First-principles data

crystal; symmetry; case; theory; remark; result
the gas-phase ligand exchange NbH3Cp2 + SiH2Cl2 → NbH2Cp2Cl + SiH3Cl; -; -; ωB97M-V//ωB97X-D3(BJ); "not checked against measurements; part of the path wasn't followed, so the barrier may be higher"; 298 K activation enthalpy for the singlet channel measured from the separated-reactant asymptote 92.7 kJ mol⁻¹
GaN (space group P63mc) with 1.39% Sn occupancy of the N sites (6.1×10²⁰ Sn atoms per cm³); -; periodic impurity array (q = 0), undoped r2SCAN latt. params., site sym. 3m; r2SCAN; not checked against measurements; "average Sn nearest-neighbor distance 2.367 angstrom; distance from Sn to its closest neighboring atom 2.348 angstrom; maximum nearest-neighbour distance of Sn 2.373 angstrom; displacement of the Sn atom from its ideal lattice site 0.07 angstrom; net magnetic moment per dopant 1 μB; average distance from the original host atom to its nearest neighbors before substitution 1.948 angstrom"
hydroxylated α-Al2O3(0001) with a bridging OH density of 15.3 nm⁻²; -; "band of the bend of CH bonded to two C (mixed with the C-C stretch of CH bonded to two C; the 2nd highest in wavenumber of 9 such; one mode per cell) at the reacting site after the step O-H* + SiPh(OMe)3 → O-SiPh(OMe)2* + MeOH, simulation cell of 1.4 nm²"; PBEsol; "not checked against measurements; the product may have lower forms"; I_IR per cell (E ⊥ surface) 0.1 km/mol
AlBrCl* dissociation to AlBr* + Cl* on the (110) face of Al-terminated D0₂₃ (ZrAl3-type) ZrAl3; -; -; RPBE//rev-vdW-DF2; -; activation energy from the adsorbed reactant 0.26 eV
non-crystalline In-Zn oxide of metal composition In:Zn = 2:1; -; "O atom (bonded to 3 In and 1 Zn; 3.88 Å from the defect) at interstitial H (charge -1; as H on metal; nearest metals In at 1.8 Å, In at 1.9 Å, In at 3.0 Å, In at 3.4 Å and Zn at 3.7 Å)"; HSE06 on r²SCAN geometries; "such values missed their lab check; a learned potential made the glass; usually not the lowest form at this charge; includes a lasting rearrangement of the glass"; NQCC C_Q for ¹⁷O 3.69 MHz
normal Si–Si bond in the vicinity of the Si(001)-SiO2 interface (model no. 2); -; 1.9 Å into the Si from interface 1, total charge 0, reaction: Si-Si + HCl → Si-Cl + H-Si; HISS; "one path at one site in one model; not checked against measurements"; "E_IS − E(site⁰) − E(HCl, gas) 0.73 eV; energy of the transition state with respect to the neutral site plus free HCl 1.77 eV; FS energy referenced to the separated reactants, neutral site and gas-phase HCl 0.08 eV"
HZO; #7; substitutional C impurity at the O site complexed with a substitutional F impurity at the O site, polar orthorhombic phase, Hf and Zr in alternate (001) planes, charge -2, spin 1/2, on the O site with 1 Hf and 2 Zr at a mean 2.11 Å and the O site with 2 Hf and 2 Zr at a mean 2.19 Å, about C1 symmetry, nucleus: Zr with 6 O at 2.11 to 2.43 Å and 1 F at 2.14 Å, with the most spin; PBEsol on HSE06 geometries; not checked against measurements; ⁹¹Zr quadrupole coupling constant C_Q 21.3 MHz
amorphous In-Zn oxide (In:Zn = 1:5); -; "Zn atom (bonded to 4 O; 3.15 Å from the defect) at an O vacancy (charge 0; the missing O was bonded to 1 In and 3 Zn; nearest metals Zn at 1.5 Å, Zn at 2.0 Å, Zn at 2.4 Å, In at 2.5 Å and Zn at 3.1 Å)"; HSE06 on r²SCAN geometries; "such values missed their lab check; a learned potential made the glass"; electric quadrupole interaction constant C_Q(⁶⁷Zn) 33.2 MHz
c-silicon; -; Al at a substitutional site complexed with a monovacancy, lowest-energy structure taken separately for each charge; HSE06; the spin is unsure; "charge transition level ε(0/-1) relative to the VBM at -2% biaxial strain in the (001) plane, most favorable defect orientation 0.376 eV; ε(0/-1) − E_VBM for the lowest-energy orientation under [110] uniaxial stress at +1% strain 0.391 eV"
aqueous cleavage of the Si-H bond of SiH(CH3)2-H (a cluster model of hydrogen-rich SiC or SiCO) by F⁻; -; associative attack at 1 molar etchant, with 3 more water molecules included explicitly; DLPNO-CCSD(T)/CBS//B3LYP-D4 plus ωB97M-V/SMD solvation; "this method missed its lab check; a structure keeps a stray imaginary mode"; ΔG for forming the first intermediate, an adduct, from the separate reactants at 25 °C 89.7 kJ mol⁻¹
monoclinic hafnium oxide; #14; substitutional La impurity at the Hf site complexed with a substitutional Zr impurity at the Hf site, N↑ − N↓ equivalent to 2 μB at q = +1 and 1 μB at q = 0; HSE06; -; "generalised configuration coordinate offset ΔQ between the +1 and 0 charge states 2.74 amu^½ Å; largest atom displacement on changing charge state, +1/0 0.35 angstrom"
ruthenium monosilicide; #221; K diffusing by the vacancy mechanism, on the Si sublattice, in a pair with one Si vacancy; PBEsol on r²SCAN geometries; "the same calculation in r2SCAN missed its lab check; may not be converged with the cell's size"; activation energy for diffusion with a frozen-in vacancy concentration 2.17 eV
reaction CuH* + H* → Cu* + H2* on Al/Cu-terminated η2-CuAl(001) (axes b < c < a); -; -; harmonic transition-state theory on rev-vdW-DF2; "this method missed its lab check on barriers; the saddle is only one stage's, and another may be higher; a lower minimum lies just before the saddle; DFT didn't follow the whole path"; "log10(k_f/s⁻¹) at 200 °C, per site at unit coverages 4.1; log10(k_f/s⁻¹) at 300 °C, per site at unit coverages 5.7; log10(k_f/s⁻¹) at 400 °C, per site at unit coverages 6.8"
outward diffusion of O at the Ru(10-11) surface; -; the most weakly bound atom of an adsorbed layer of 15.1 O atoms/nm² (10 per cell), with the others left on the surface, from its most stable site 2.15 to 4.3 Å deep to that up to 2.15 Å deep; rev-vdW-DF2 + harmonic transition-state theory; not checked against measurements; "log10 k (k in s⁻¹) at 200 °C 2.0; log10 k (k in s⁻¹) at 300 °C 3.9; log10 k (k in s⁻¹) at 400 °C 5.3"
amorphous Na2Si2O5; -; one H2 molecule, at one cell's lowest site, centred 2.83 Å from the nearest atom of the undisturbed glass, closest contact H to O 2.53 Å, at rest; r²SCAN+rVV10; a learned potential made the glass; "sum of the net Bader charges of the molecule's atoms -0.01 e; internuclear distance of the molecule's bond 0.751 angstrom; max. atomic displ. (host atoms) 0.03 angstrom; glass strain energy 0.00 eV"
tin; #141; tI4 white-tin structure, shear on (010) along [100], others relaxed; PBEsol; "not checked against measurements; the structure may change to another form before the highest stress"; engineering shear strain at peak shear stress 14 %
reaction of Co(tmeda)Cl2 with OH in the gas phase to form Co(CH3N(CH2)CH2CH2N(CH3)CH3)Cl2 + H2O; -; tmeda: tetramethylethylenediamine; ωB97X-D3(BJ); spin-contaminated; "activation entropy ΔS‡ at 298 K and 1 bar (triplet pathway, relative to isolated reactants) -157.1 J/(mol K); ΔZPE‡ relative to separated reactants (triplet path) 1.8 kJ mol⁻¹"
MIM structure with a monoclinic HfO2(010) dielectric and TiN(001) electrodes; -; "Hf atom (bonded to 4 O at 2.04 to 2.17 Å, 1 C at 2.07 Å and 1 N at 2.32 Å; bonded to the added C; 2.3 Å into the monoclinic HfO2(010) from the electrode's outer plane) at interstitial C (2.1 Å into the monoclinic HfO2(010) from the electrode's outer plane) in a stack"; LAK ΔSCF on r²SCAN geometries; "atoms' shifts narrowly missed their lab check; one small model of the interface; the stack has a lower, rebuilt form; includes a wider rearrangement of the stack; atoms move off their sites; the oxide's binding energies are probably too high"; ΔBE (Hf 4f, Fermi-referenced solid minus vacuum-referenced HfF4 gas) -9.32 eV
4H-silicon carbide; -; substitutional Ga impurity at the Si site complexed with a substitutional vanadium impurity at the Si site, 4H polytype, charge -1, spin 1/2, on the hexagonal site of Si and the quasi-cubic site of Si, about Cs symmetry, nucleus: Si with 4 C at 1.84 to 1.90 Å, 3.12 Å from the atom with the most spin, mean of 2 alike; HSE06; the isotropic part lacks core polarization; "weakest principal silicon-29 hyperfine coupling -24.5 MHz; middle principal silicon-29 HFC value by magnitude -24.9 MHz; ²⁹Si principal hyperfine coupling constant of largest magnitude -29.6 MHz"
isolated Cr atom on a single WSe2 layer; -; -; transition-state theory on PBEsol with r²SCAN+rVV10's prefactor; "the same calculation in r2SCAN+rVV10 missed its lab check on barriers; a closer site of lower spin may have been missed"; "single-path hopping rate in the most favourable direction at 25 °C 5.3e+08 s⁻¹; single-path hopping rate in the most favourable direction at 100 °C 3.1e+09 s⁻¹; single-path hopping rate in the most favourable direction at 250 °C 2.4e+10 s⁻¹; single-path hopping rate in the most favourable direction at 400 °C 7.3e+10 s⁻¹"
wurtzite AlN; P63mc; interstitial N, net spin 1 μB at charge -2 and 0 μB at charge -3; DD-r²SCAN; "one charge is never the lowest (negative U); such values missed their lab check"; "vertical photoionization energy for electron emission from charge state -3 3.40 eV; vertical optical emission energy, defect to valence band, charge -3 before capture 3.25 eV; E_abs for hole photoemission to the valence band from q = -2 (vertical) 6.62 eV"
gas-phase formation of W(CH3O)2Cl4 and HCl from W(CH3O)Cl5 and CH3OH by protonolysis; -; -; ωB97X-D3(BJ); -; "bond length r(W–Cl) (reactant 1, reacting bond) 2.28 angstrom; MBO(W–Cl) for the reacting bond in the first reactant 1.13; Hirshfeld charge of W in the first reactant 0.62 e; length of the reacting H–O bond in the second reactant 0.96 angstrom; MBO of the reacting H–O bond in reactant 2 0.98"
the gas-phase protolysis HfH2(CH3O)2 + H2 → HfH3(CH3O) + CH3OH; -; -; transition-state theory with Eckart tunneling on CCSD(T)//ωB97X-D3(BJ); "the same calculation in ωB97M-V missed its lab check on rates; in ωB97M-V at 300 °C it's limited by the products' separation, so only an upper bound; its basis overbinds saddles with such heavy atoms, so the barrier is probably too low"; "log10 of the bimolecular rate constant in cm³/(molecule·s) at 100 °C (high-pressure limit) -36.7; log10 of the bimolecular rate constant in cm³/(molecule·s) at 200 °C (high-pressure limit) -30.6; log10 of the bimolecular rate constant in cm³/(molecule·s) at 300 °C (high-pressure limit) -26.7; log10 of the bimolecular rate constant in cm³/(molecule·s) at 400 °C (high-pressure limit) -24.2"
Hf0.5Zr0.5O2, tetragonal, S.G. P42/nmc, cation sites 12.5% Al and 6.25% Mo; -; zero stress, one Hf13Zr13Al4Mo2O64 special quasirandom structure (SQS); r²SCAN+rVV10; the tetragonal cell is distorted, and is tetragonal only on average; "ECN of Al 4.5; average bond length of Al 1.851 angstrom; ECN of Hf 6.4; average bond length of Hf 2.123 angstrom; ECN of Zr 6.3; average bond length of Zr 2.131 angstrom"